With r²SCAN + spin-orbit coupling, we obtain for indium gallium zinc oxide (Cmcm, No. 63) a undoped conductivity over relaxation time (900 K) of 0.00058 ×10¹⁸ per Ω m s.
Calculations on As2 Ca1 Sr1 Zn1 (Cmc21, No. 36) with r²SCAN+rVV10 yield a mean on site force constant (Sr) of 69 N/m, a mean on site force constant (Ca) of 94 N/m, a mean on site force constant (Zn) of 77 N/m and a mean on site force constant (As) of 106 N/m.
With r2SCAN, we obtain for Cr1 Nd1 O1 S2 (C2/m, No. 12) (T/K = 600) a lattice thermal conductivity (a) of 3.5 W/(m K), a lattice thermal conductivity (b) of 5.7 W/(m K) and a lattice thermal conductivity (c) of 3.0 W/(m K).
With r2SCAN, we obtain for B4 W1 Y1 (Pbam, No. 55) an electronic permittivity of 29.1, an ionic permittivity of 5.83, a refractive index of 5.40, a birefringence of 0.479, a reflectance below the gap of 0.473 and an electronic polarisability of 13.7 Å³ per formula unit.
Calculations on electrons in CaPdTeO6 (P-31c) with HSE06 + spin-orbit coupling yield a highest power factor over relaxation time (300 K) of 21 ×10¹⁰ W/(m K² s), a highest power factor over relaxation time (600 K) of 26 ×10¹⁰ W/(m K² s) and a highest power factor over relaxation time (900 K) of 26 ×10¹⁰ W/(m K² s).
Calculations on Al1 In1 Se1 Te3 Zn1 (P1, No. 1) with r2SCAN yield a refractive indices for light polarised (at θ = 57° from z and φ = −131° from x) of 2.722, a refractive indices for light polarised (at θ = 33° from z and φ = 44° from x) of 2.786 and a refractive indices for light polarised (at θ = 88° from z and φ = 137° from x) of 2.849.
Calculations on hole carriers in O3 Ti1 Tl2 (Pnma, No. 62) with r²SCAN + spin-orbit coupling yield a Seebeck coefficient at 600 K (doping 1e+18 per cm³) of 776 μV/K, a Seebeck coefficient at 600 K (doping 1e+19 per cm³) of 577 μV/K, a Seebeck coefficient at 600 K (doping 1e+20 per cm³) of 378 μV/K and a Seebeck coefficient at 600 K (doping 1e+21 per cm³) of 172 μV/K.
With r2SCAN, we obtain for alpha-pentatantalum trisilicide (I4/mcm, No. 140) a superconducting temperature at other mu star (0.10) of 1.2 K and a superconducting temperature at other mu star (0.16) of 0.23 K.